Xe (P63/mmc), at 4.5 GPa by DFT-LDA (remark: doubtful) => mean electron mass 0.45 electron masses